Crystal  Symmetry  System  Method  Result
Mg5Ni  P-62m  Sn substituting for Mg (next to 10 Mg and 2 Ni), 1 in 30  DFT (LDA)  density of states within about 0.4 eV of the Fermi level 0.404 states/eV per atom
MgPb6S7  P-1  neutral S vacancy (site 2 of 4), 28-atom cell  rev-vdW-DF2  calculated widest gap near the Fermi level 0.480 eV; calculated gap between filled and empty levels 0.480 eV